Relaxed structures from a DFT study of Ga on Si's site at the Frank partial of vacancy type in Si (Fd-3m)

They can include metastable forms and reference structures, such as a clean host or a free molecule. Learned potentials proposed many of the starting structures, and made any amorphous part.

The defect in the dipole's cell (GaSi615, charge -1), relaxed in r2SCAN:
616
Lattice="21.269 -20.057 -2.2998 19.0102 20.057 1.6686 0 0 15.3992" pbc="T T T"
Si 31.86 -7.048 -0.554
Si 34.037 -6.042 -0.586
Si 34.047 -3.645 -0.607
Si 29.58 -3.133 -0.602
Si 36.282 -2.786 -0.619
Si 22.997 -13.383 -0.361
Si 23.028 -11.031 -0.366
Si 29.715 -10.591 -0.447
Si 25.256 -10.157 -0.396
Si 25.289 -7.798 -0.396
Si 20.735 -7.298 -0.359
Si 27.48 -6.793 -0.438
Si 20.731 -4.991 -0.356
Si 27.504 -4.419 -0.418
Si 22.93 -4.211 -0.364
Si 18.598 -1.137 -0.369
Si 18.438 -17.278 -0.336
Si 20.712 -16.524 -0.345
Si 20.741 -14.173 -0.34
Si 16.179 -13.328 -0.301
Si 16.197 -10.965 -0.294
Si 18.478 -10.344 -0.329
Si 18.497 -8.025 -0.338
Si 14.019 -6.884 -0.294
Si 14.037 -4.55 -0.331
Si 16.343 -4.171 -0.346
Si 22.753 -1.93 -0.301
Si 11.759 -9.72 -0.194
Si 11.73 -7.332 -0.164
Si 24.86 -1.117 -0.218
Si 7.361 -6.056 -0.084
Si 24.844 1.153 -0.136
Si 7.395 -3.637 -0.043
Si 9.664 -2.888 -0.048
Si 2.822 -0.38 0.044
Si 27.113 1.412 0.025
Si 7.315 0.439 0.13
Si 9.55 -0.349 0.241
Si 30.694 0.342 1.119
Si 32.947 -0.419 1.194
Si 30.732 -3.88 1.326
Si 32.909 -2.856 1.313
Si 13.18 -1.369 1.274
Si 39.705 -0.378 1.306
Si 37.458 0.395 1.282
Si 30.717 -6.312 1.369
Si 15.457 -1.138 1.431
Si 30.6 2.885 1.384
Si 32.872 3.643 1.368
Si 32.916 6.064 1.409
Si 26.371 -13.253 1.537
Si 26.398 -10.876 1.524
Si 28.577 -9.873 1.484
Si 28.612 -7.484 1.479
Si 24.118 -7.143 1.536
Si 26.299 -3.871 1.527
Si 15.432 1.127 1.528
Si 28.553 7.346 1.488
Si 28.522 9.734 1.519
Si 21.863 -17.286 1.577
Si 24.121 -16.487 1.569
Si 17.317 -14.128 1.615
Si 24.143 -14.124 1.561
Si 19.593 -13.425 1.59
Si 19.621 -11.087 1.59
Si 21.874 -10.319 1.563
Si 15.109 -10.097 1.639
Si 21.895 -7.988 1.561
Si 15.109 -7.753 1.625
Si 17.398 -7.242 1.591
Si 17.422 -4.944 1.579
Si 24.12 -4.821 1.551
Si 19.64 -4.225 1.573
Si 12.967 -3.657 1.593
Si 19.614 -1.919 1.566
Si 21.757 -1.149 1.628
Si 17.539 1.948 1.602
Si 26.254 4.562 1.644
Si 26.265 6.896 1.614
Si 21.801 10.356 1.65
Si 24.083 10.979 1.616
Si 24.096 13.34 1.625
Si 12.837 -10.651 1.713
Si 26.111 -1.591 1.671
Si 21.714 1.152 1.681
Si 17.36 4.228 1.677
Si 23.95 4.181 1.658
Si 12.775 4.423 1.737
Si 19.561 5.004 1.667
Si 19.549 7.311 1.675
Si 14.993 7.809 1.713
Si 21.789 8.037 1.654
Si 15.023 10.169 1.715
Si 17.252 11.044 1.686
Si 17.281 13.396 1.684
Si 19.537 14.188 1.663
Si 19.566 16.538 1.67
Si 21.839 17.293 1.662
Si 8.415 -7.002 1.824
Si 10.659 -6.373 1.786
Si 10.664 -3.953 1.835
Si 23.861 1.91 1.781
Si 12.803 6.801 1.753
Si 10.566 10.604 1.767
Si 3.979 -3.552 1.911
Si 6.25 -2.803 1.899
Si 3.997 2.802 1.944
Si 10.694 3.147 1.932
Si 6.232 3.663 1.935
Si 6.242 6.058 1.909
Si 8.42 7.06 1.877
Si 6.198 -0.389 2.029
Ga 27.747 0.147 2.007
Si 3.961 0.408 1.98
Si 10.568 0.68 2.222
Si 29.775 -0.71 3.03
Si 12.606 -0.12 3.141
Si 34.076 0.4 3.146
Si 34.046 -3.647 3.239
Si 36.282 -2.786 3.23
Si 36.315 -0.392 3.194
Si 31.858 -7.046 3.294
Si 34.036 -6.042 3.263
Si 29.617 -3.136 3.255
Si 34.026 2.815 3.275
Si 36.296 3.565 3.264
Si 29.614 3.973 3.342
Si 29.715 -10.591 3.402
Si 27.481 -6.783 3.417
Si 27.517 -4.407 3.426
Si 16.454 -1.901 3.377
Si 14.222 1.583 3.447
Si 29.623 6.39 3.391
Si 31.866 7.018 3.35
Si 18.439 -17.277 3.513
Si 20.712 -16.523 3.505
Si 20.742 -14.173 3.51
Si 22.998 -13.382 3.489
Si 16.184 -13.324 3.549
Si 23.029 -11.03 3.484
Si 18.481 -10.341 3.521
Si 25.257 -10.155 3.455
Si 18.5 -8.022 3.513
Si 25.292 -7.796 3.453
Si 20.739 -7.294 3.491
Si 20.736 -4.986 3.495
Si 14.037 -4.55 3.519
Si 16.343 -4.171 3.503
Si 22.935 -4.205 3.485
Si 18.596 -1.137 3.479
Si 18.546 1.164 3.53
Si 25.178 7.771 3.544
Si 25.173 10.115 3.532
Si 27.447 10.667 3.461
Si 16.2 -10.962 3.556
Si 14.019 -6.884 3.556
Si 22.779 -1.922 3.555
Si 24.898 -1.115 3.587
Si 20.689 1.933 3.591
Si 27.311 3.686 3.59
Si 13.975 3.869 3.637
Si 20.655 4.24 3.587
Si 16.164 4.821 3.611
Si 22.873 4.958 3.581
Si 16.16 7.148 3.63
Si 22.889 7.257 3.576
Si 18.387 7.995 3.604
Si 18.404 10.328 3.606
Si 13.882 10.89 3.646
Si 20.658 11.099 3.58
Si 13.907 13.267 3.636
Si 20.683 13.438 3.583
Si 16.135 14.139 3.612
Si 22.961 14.141 3.558
Si 16.157 16.503 3.605
Si 18.415 17.301 3.598
Si 11.76 -9.719 3.655
Si 11.73 -7.331 3.686
Si 24.877 1.152 3.723
Si 11.667 7.497 3.69
Si 11.702 9.887 3.687
Si 7.36 -6.055 3.766
Si 7.394 -3.637 3.807
Si 9.664 -2.888 3.802
Si 9.549 3.895 3.85
Si 9.561 6.327 3.8
Si 2.822 -0.38 3.893
Si 0.575 0.394 3.87
Si 27.15 1.407 3.914
Si 7.367 2.877 3.863
Si 7.314 0.44 3.98
Si 9.549 -0.348 4.09
Si 30.769 0.346 4.956
Si 13.178 -1.369 5.124
Si 32.993 -0.425 5.066
Si 37.457 0.395 5.132
Si 30.722 -6.321 5.228
Si 30.743 -3.894 5.181
Si 32.919 -2.862 5.166
Si 39.704 -0.378 5.155
Si 30.618 2.895 5.219
Si 32.885 3.65 5.219
Si 28.578 -9.875 5.335
Si 28.615 -7.487 5.328
Si 15.456 -1.138 5.28
Si 32.92 6.07 5.258
Si 28.553 7.35 5.338
Si 21.864 -17.286 5.427
Si 24.122 -16.487 5.419
Si 24.144 -14.124 5.411
Si 19.597 -13.421 5.44
Si 26.371 -13.253 5.387
Si 19.625 -11.082 5.44
Si 26.398 -10.876 5.374
Si 21.879 -10.312 5.413
Si 21.901 -7.979 5.411
Si 17.397 -7.243 5.44
Si 24.127 -7.129 5.385
Si 17.42 -4.945 5.429
Si 24.13 -4.801 5.399
Si 19.638 -4.226 5.422
Si 26.32 -3.847 5.374
Si 12.967 -3.657 5.442
Si 19.612 -1.92 5.412
Si 15.431 1.127 5.377
Si 28.522 9.737 5.37
Si 17.32 -14.125 5.465
Si 15.108 -10.098 5.489
Si 15.108 -7.754 5.475
Si 26.082 -1.556 5.54
Si 21.754 -1.148 5.47
Si 21.698 1.153 5.528
Si 17.539 1.949 5.45
Si 17.359 4.228 5.526
Si 23.947 4.18 5.506
Si 26.248 4.584 5.501
Si 19.559 5.005 5.515
Si 26.261 6.913 5.471
Si 19.548 7.312 5.524
Si 21.787 8.038 5.503
Si 21.801 10.357 5.499
Si 17.252 11.044 5.535
Si 24.082 10.98 5.465
Si 24.095 13.341 5.475
Si 17.28 13.397 5.533
Si 19.536 14.188 5.513
Si 19.565 16.538 5.52
Si 21.839 17.293 5.511
Si 12.835 -10.652 5.562
Si 10.659 -6.372 5.636
Si 23.844 1.907 5.613
Si 12.775 4.423 5.587
Si 12.802 6.801 5.602
Si 14.992 7.809 5.562
Si 15.023 10.169 5.565
Si 10.565 10.606 5.618
Si 8.414 -7 5.675
Si 10.663 -3.953 5.685
Si 6.25 -2.802 5.749
Si 8.42 7.061 5.727
Si 3.979 -3.551 5.76
Si 3.961 0.409 5.83
Si 3.997 2.802 5.794
Si 10.694 3.147 5.781
Si 6.232 3.663 5.785
Si 6.242 6.058 5.759
Si 6.198 -0.388 5.879
Si 27.693 0.151 5.882
Si 10.567 0.681 6.071
Si 29.725 -0.667 6.811
Si 12.604 -0.12 6.991
Si 34.102 0.404 7.009
Si 31.863 -7.053 7.149
Si 34.04 -6.045 7.115
Si 34.052 -3.65 7.092
Si 29.595 -3.134 7.092
Si 36.286 -2.787 7.084
Si 36.332 -0.393 7.054
Si 34.033 2.819 7.127
Si 36.302 3.568 7.115
Si 16.453 -1.901 7.225
Si 29.621 3.964 7.186
Si 29.622 6.385 7.236
Si 31.866 7.016 7.199
Si 22.999 -13.381 7.339
Si 23.03 -11.029 7.333
Si 29.716 -10.593 7.253
Si 25.258 -10.154 7.304
Si 25.292 -7.794 7.303
Si 20.738 -7.295 7.34
Si 27.482 -6.788 7.265
Si 20.732 -4.988 7.344
Si 27.513 -4.41 7.277
Si 22.933 -4.21 7.333
Si 18.595 -1.137 7.327
Si 14.22 1.583 7.296
Si 27.446 10.669 7.312
Si 18.442 -17.277 7.365
Si 20.715 -16.522 7.355
Si 20.743 -14.172 7.36
Si 16.184 -13.325 7.399
Si 16.199 -10.962 7.406
Si 18.481 -10.341 7.37
Si 18.499 -8.022 7.362
Si 14.018 -6.884 7.405
Si 14.036 -4.55 7.369
Si 16.342 -4.171 7.353
Si 22.759 -1.93 7.401
Si 18.542 1.164 7.38
Si 20.683 1.936 7.442
Si 27.315 3.673 7.422
Si 20.651 4.242 7.438
Si 22.869 4.958 7.429
Si 22.888 7.258 7.424
Si 25.174 7.78 7.397
Si 25.171 10.122 7.385
Si 20.657 11.1 7.429
Si 20.683 13.439 7.433
Si 22.96 14.143 7.407
Si 18.415 17.302 7.448
Si 11.759 -9.72 7.505
Si 11.729 -7.332 7.536
Si 24.869 -1.109 7.462
Si 13.974 3.869 7.486
Si 16.163 4.821 7.46
Si 16.159 7.148 7.479
Si 11.667 7.497 7.54
Si 18.386 7.996 7.453
Si 11.703 9.887 7.536
Si 18.403 10.329 7.455
Si 13.882 10.889 7.496
Si 13.908 13.267 7.485
Si 16.136 14.139 7.462
Si 16.157 16.503 7.455
Si 7.36 -6.054 7.616
Si 24.83 1.156 7.57
Si 9.561 6.326 7.65
Si 7.394 -3.636 7.657
Si 9.664 -2.887 7.651
Si 2.822 -0.38 7.743
Si 0.575 0.394 7.72
Si 27.108 1.383 7.749
Si 7.368 2.877 7.713
Si 9.549 3.895 7.7
Si 7.315 0.44 7.829
Si 9.55 -0.348 7.94
Si 30.735 0.358 8.792
Si 32.972 -0.424 8.901
Si 30.734 -3.881 9.026
Si 32.916 -2.862 9.013
Si 13.177 -1.369 8.973
Si 39.711 -0.378 9.009
Si 37.467 0.395 8.989
Si 30.722 -6.313 9.072
Si 15.455 -1.139 9.129
Si 30.618 2.901 9.074
Si 32.887 3.651 9.069
Si 32.92 6.07 9.108
Si 26.372 -13.252 9.236
Si 26.399 -10.875 9.224
Si 28.579 -9.874 9.184
Si 28.615 -7.484 9.178
Si 24.126 -7.132 9.236
Si 24.125 -4.804 9.25
Si 26.315 -3.853 9.226
Si 15.428 1.127 9.226
Si 28.553 7.346 9.186
Si 28.522 9.735 9.218
Si 21.865 -17.285 9.278
Si 24.123 -16.487 9.269
Si 17.319 -14.125 9.315
Si 24.144 -14.123 9.261
Si 19.596 -13.422 9.289
Si 19.624 -11.083 9.29
Si 21.878 -10.313 9.263
Si 15.108 -10.099 9.339
Si 21.899 -7.98 9.261
Si 15.107 -7.754 9.325
Si 17.396 -7.243 9.29
Si 17.419 -4.945 9.278
Si 19.637 -4.226 9.272
Si 12.966 -3.658 9.292
Si 19.608 -1.92 9.261
Si 21.751 -1.148 9.322
Si 17.535 1.949 9.3
Si 26.249 4.568 9.343
Si 26.263 6.902 9.312
Si 21.8 10.358 9.348
Si 24.08 10.986 9.315
Si 24.094 13.346 9.325
Si 12.835 -10.652 9.412
Si 26.069 -1.566 9.399
Si 21.694 1.153 9.377
Si 17.357 4.228 9.375
Si 23.944 4.187 9.356
Si 12.775 4.422 9.437
Si 19.556 5.006 9.365
Si 19.547 7.313 9.374
Si 14.993 7.809 9.413
Si 21.786 8.039 9.352
Si 15.023 10.169 9.415
Si 17.252 11.044 9.386
Si 17.281 13.397 9.383
Si 19.537 14.188 9.363
Si 19.566 16.539 9.37
Si 21.839 17.293 9.361
Si 8.415 -7.001 9.524
Si 10.659 -6.373 9.486
Si 10.663 -3.953 9.534
Si 23.835 1.917 9.476
Si 12.803 6.801 9.452
Si 10.568 10.601 9.47
Si 3.979 -3.55 9.611
Si 6.25 -2.802 9.599
Si 3.997 2.802 9.644
Si 10.694 3.147 9.631
Si 6.233 3.663 9.635
Si 6.243 6.058 9.609
Si 8.421 7.059 9.577
Si 6.199 -0.388 9.729
Si 27.685 0.137 9.723
Si 3.962 0.408 9.68
Si 10.568 0.68 9.922
Si 29.718 -0.664 10.661
Si 12.606 -0.12 10.842
Si 34.047 -3.648 10.943
Si 29.591 -3.132 10.945
Si 36.283 -2.787 10.932
Si 36.321 -0.393 10.899
Si 34.084 0.403 10.853
Si 31.861 -7.048 10.996
Si 34.038 -6.044 10.964
Si 34.03 2.817 10.978
Si 36.3 3.567 10.965
Si 29.619 3.966 11.04
Si 31.865 7.016 11.05
Si 29.716 -10.594 11.101
Si 27.481 -6.787 11.115
Si 27.509 -4.408 11.131
Si 16.45 -1.902 11.074
Si 14.223 1.582 11.148
Si 29.622 6.387 11.088
Si 18.44 -17.277 11.215
Si 20.713 -16.523 11.205
Si 20.743 -14.172 11.21
Si 22.998 -13.381 11.188
Si 16.183 -13.326 11.249
Si 23.03 -11.029 11.183
Si 18.48 -10.342 11.22
Si 25.258 -10.154 11.154
Si 18.498 -8.023 11.212
Si 25.291 -7.794 11.154
Si 20.737 -7.296 11.19
Si 20.73 -4.99 11.194
Si 14.036 -4.551 11.218
Si 16.341 -4.171 11.202
Si 22.93 -4.212 11.185
Si 18.592 -1.137 11.176
Si 18.538 1.164 11.228
Si 25.174 7.779 11.238
Si 25.171 10.121 11.229
Si 27.446 10.667 11.161
Si 16.198 -10.963 11.256
Si 14.018 -6.885 11.255
Si 22.753 -1.932 11.252
Si 24.862 -1.112 11.32
Si 20.679 1.936 11.291
Si 27.313 3.673 11.27
Si 13.975 3.868 11.337
Si 20.65 4.242 11.286
Si 16.163 4.82 11.312
Si 22.867 4.961 11.281
Si 16.159 7.148 11.33
Si 22.886 7.26 11.274
Si 18.386 7.996 11.304
Si 18.403 10.328 11.306
Si 13.883 10.888 11.346
Si 20.657 11.099 11.279
Si 13.91 13.265 11.337
Si 20.683 13.438 11.283
Si 16.137 14.138 11.313
Si 22.96 14.143 11.259
Si 16.16 16.502 11.308
Si 18.418 17.301 11.299
Si 11.759 -9.72 11.355
Si 11.729 -7.332 11.385
Si 24.828 1.154 11.423
Si 11.668 7.494 11.391
Si 11.704 9.884 11.388
Si 7.36 -6.056 11.465
Si 7.394 -3.637 11.507
Si 9.664 -2.888 11.501
Si 9.55 3.893 11.55
Si 9.562 6.324 11.5
Si 2.825 -0.38 11.594
Si 0.58 0.394 11.572
Si 27.107 1.382 11.585
Si 7.368 2.876 11.563
Si 7.315 0.439 11.68
Si 9.55 -0.348 11.79
Si 30.727 0.358 12.65
Si 13.18 -1.369 12.824
Si 32.965 -0.423 12.751
Si 37.461 0.395 12.834
Si 30.72 -6.313 12.922
Si 30.729 -3.88 12.88
Si 32.911 -2.861 12.864
Si 39.707 -0.378 12.855
Si 30.614 2.901 12.927
Si 32.883 3.65 12.919
Si 28.579 -9.876 13.031
Si 28.616 -7.487 13.027
Si 15.458 -1.139 12.981
Si 32.919 6.069 12.959
Si 28.553 7.346 13.038
Si 21.864 -17.286 13.127
Si 24.122 -16.487 13.119
Si 24.143 -14.124 13.11
Si 19.594 -13.423 13.139
Si 26.371 -13.253 13.086
Si 19.623 -11.084 13.14
Si 26.399 -10.876 13.073
Si 21.877 -10.314 13.113
Si 21.898 -7.981 13.111
Si 17.396 -7.244 13.14
Si 24.124 -7.132 13.086
Si 17.419 -4.946 13.128
Si 24.124 -4.804 13.101
Si 19.636 -4.226 13.122
Si 26.312 -3.849 13.08
Si 12.967 -3.658 13.142
Si 19.604 -1.92 13.11
Si 15.432 1.127 13.078
Si 28.522 9.734 13.068
Si 17.317 -14.127 13.165
Si 15.107 -10.099 13.188
Si 15.107 -7.755 13.175
Si 21.745 -1.148 13.172
Si 21.691 1.153 13.223
Si 17.54 1.948 13.154
Si 17.359 4.227 13.226
Si 23.943 4.183 13.204
Si 26.244 4.585 13.183
Si 19.559 5.005 13.217
Si 26.26 6.912 13.154
Si 19.548 7.312 13.224
Si 21.787 8.038 13.204
Si 21.801 10.357 13.199
Si 17.252 11.044 13.236
Si 24.082 10.979 13.166
Si 24.096 13.341 13.175
Si 17.282 13.396 13.234
Si 19.537 14.187 13.213
Si 19.567 16.538 13.221
Si 21.84 17.293 13.212
Si 12.835 -10.653 13.262
Si 10.659 -6.373 13.336
Si 26.063 -1.561 13.255
Si 23.832 1.912 13.33
Si 12.776 4.422 13.287
Si 12.803 6.8 13.303
Si 14.993 7.808 13.263
Si 15.024 10.168 13.266
Si 10.567 10.603 13.318
Si 8.415 -7.002 13.374
Si 10.663 -3.954 13.384
Si 6.25 -2.803 13.449
Si 8.421 7.058 13.426
Si 3.979 -3.552 13.461
Si 3.963 0.408 13.531
Si 3.998 2.802 13.494
Si 10.694 3.146 13.482
Si 6.233 3.663 13.484
Si 6.243 6.057 13.458
Si 6.199 -0.389 13.579
Si 27.673 0.148 13.565
Si 10.568 0.68 13.772
Si 29.698 -0.668 14.514
Si 36.319 -0.392 14.745
Si 12.606 -0.12 14.691
Si 34.082 0.402 14.701
Si 34.026 2.816 14.828
Si 36.296 3.566 14.814
Si 16.456 -1.901 14.927
Si 29.611 3.963 14.894
Si 29.622 6.382 14.938
Si 31.864 7.015 14.9
Si 14.223 1.583 14.998
Si 27.447 10.667 15.011
Si 18.549 1.164 15.082
Si 20.692 1.934 15.148
Si 27.3 3.686 15.097
Si 20.654 4.24 15.137
Si 22.872 4.958 15.133
Si 22.889 7.257 15.124
Si 25.178 7.77 15.094
Si 25.173 10.114 15.082
Si 20.658 11.098 15.13
Si 20.684 13.437 15.133
Si 22.961 14.141 15.108
Si 18.416 17.302 15.148
Si 13.975 3.868 15.187
Si 16.164 4.82 15.162
Si 16.16 7.147 15.18
Si 11.668 7.496 15.24
Si 18.387 7.995 15.154
Si 11.703 9.886 15.236
Si 18.404 10.328 15.156
Si 13.882 10.889 15.196
Si 13.908 13.267 15.187
Si 16.136 14.139 15.162
Si 16.158 16.503 15.156
Si 0.575 0.394 15.42
Si 7.368 2.876 15.413
Si 9.549 3.894 15.4
Si 9.561 6.326 15.35
